r2SCAN run on MgS (space group P42/mnm), +2% biaxial strain in the (110) plane, other dimensions held finished: energy relative to the unstrained cell = 7.672 meV/atom, mean in-plane stress, positive in tension = 2.567 GPa
Tersoff (force field) run on SiO₂ (space group C2), uniaxial strain ∥ [100]: +1.5% finished: energy relative to the unstrained cell = 0.985 meV/atom, uniaxial stress, positive in tension = 1.132 GPa
r2SCAN run on AlB₂P₃ (space group P3m1), uniaxial strain ∥ [0001]: +0.75% finished: energy relative to the unstrained cell = 0.756 meV/atom, uniaxial stress, positive in tension = 2.359 GPa
r2SCAN+D3(BJ) run on ordered Cd₀.₂Zn₀.₈Se (space group R3m), -1.5% isotropic strain within the (0001) plane finished: energy relative to the unstrained cell = 4.068 meV/atom, mean in-plane stress, positive in tension = -1.888 GPa
MACE-MPA-0 (machine-learned potential) run on La₃CuSnSe₇ (space group P6₃), -1.2% isotropic strain within the (0001) plane finished: energy relative to the unstrained cell = 1.124 meV/atom, mean in-plane stress, positive in tension = -0.513 GPa
PET-OMat-S (machine-learned potential) run on Ca₄La₄IrRu (space group I4/mmm), -0.5% isotropic strain within the (001) plane finished: energy relative to the unstrained cell = 0.527 meV/atom, mean in-plane stress, positive in tension = -0.447 GPa
PBEsol run on Ag₂SnPbBr₆ (space group Cm), ε_biax = +2% in the (001) plane, all other strains zero finished: energy relative to the unstrained cell = 2.826 meV/atom, mean in-plane stress, positive in tension = 0.589 GPa
vdW-DF-cx run on spinel CdIn₂O₄ (space group Fd3̄m), -2% isotropic strain within the (110) plane finished: energy relative to the unstrained cell = 6.999 meV/atom, mean in-plane stress, positive in tension = -3.948 GPa
rVV10 run on GeAsSe (space group Pnna), +2.25% strain along [010], no Poisson relaxation finished: energy relative to the unstrained cell = 2.597 meV/atom, uniaxial stress, positive in tension = 1.372 GPa
GFN1-xTB (tight binding) run on B₂PAs (space group Pmc2₁), ε_biax = +2.4% in the (001) plane, all other strains zero finished: energy relative to the unstrained cell = 17.97 meV/atom, mean in-plane stress, positive in tension = 9.037 GPa
r2SCAN run on ordered In₀.₈Al₀.₂As₀.₈Sb₀.₂ (space group R3m), shear strain of +0.75% between the [11̄00] and [112̄0] directions finished: energy relative to the unstrained cell = 0.164 meV/atom, shear stress = 0.245 GPa
r2SCAN+rVV10 run on PbCd₃Se₃Te (space group Pmm2), +3% isotropic strain within the (010) plane finished: energy relative to the unstrained cell = 8.747 meV/atom, mean in-plane stress, positive in tension = 1.505 GPa
r2SCAN+D3(BJ) run on ordered WS₁.₅Te₀.₅ (space group P3m1), uniaxial strain ∥ [112̄0]: -2% finished: energy relative to the unstrained cell = 5.609 meV/atom, uniaxial stress, positive in tension = -4.696 GPa
SCAN+rVV10 run on Fr2CuAgTiS4 (space group C222), -2% uniaxial strain along [010] finished: energy relative to the unstrained cell = 1.377 meV/atom, uniaxial stress, positive in tension = -0.773 GPa
GFN1-xTB (tight binding) run on ordered AlP₀.₂₅As₀.₇₅ (space group R3m), ε_biax = +2% in the (0001) plane, all other strains zero finished: energy relative to the unstrained cell = 8.210 meV/atom, mean in-plane stress, positive in tension = 2.901 GPa
Stillinger-Weber (force field) run on ZnSe, +4.5% strain along [110], no Poisson relaxation finished: energy relative to the unstrained cell = 15.66 meV/atom, uniaxial stress, positive in tension = 4.979 GPa
BEEF-vdW run on Cu2CdSiS2Te2 (space group C2), +2% uniaxial strain along [001], other dimensions held finished: energy relative to the unstrained cell = 2.022 meV/atom, uniaxial stress, positive in tension = 1.407 GPa
PET-OMat-S (machine-learned potential) run on bcc Ta, uniaxial strain ∥ [001]: +1% finished: energy relative to the unstrained cell = 0.441 meV/atom, uniaxial stress, positive in tension = 0.811 GPa
SevenNet-l3i5 (machine-learned potential) run on Ta2Nb2Pt (space group Cm), +1.2% uniaxial strain along [010] finished: energy relative to the unstrained cell = 0.719 meV/atom, uniaxial stress, positive in tension = 1.057 GPa
PBEsol run on ordered AlAs₀.₈Sb₀.₂ (space group I4̄m2), uniaxial strain ∥ [001]: +0.5% finished: energy relative to the unstrained cell = 0.117 meV/atom, uniaxial stress, positive in tension = 0.330 GPa
PET-OMat-S (machine-learned potential) run on GaAl2PAs2 (space group P3m1), +2.4% biaxial strain in the (0001) plane finished: energy relative to the unstrained cell = 12.15 meV/atom, mean in-plane stress, positive in tension = 3.469 GPa
MS1 run on wurtzite CdTe (space group P6₃mc), +0.75% isotropic strain within the (112̄0) plane finished: energy relative to the unstrained cell = 0.588 meV/atom, mean in-plane stress, positive in tension = 0.481 GPa
LDA run on RuAl₂ (space group Fddd), uniaxial strain ∥ [010]: +1.5% finished: energy relative to the unstrained cell = 2.853 meV/atom, uniaxial stress, positive in tension = 4.471 GPa
rMS-RPBEl run on TiGeO₄ (space group Cmmm), uniaxial strain ∥ [001]: +0.75% finished: energy relative to the unstrained cell = 0.499 meV/atom, uniaxial stress, positive in tension = 2.741 GPa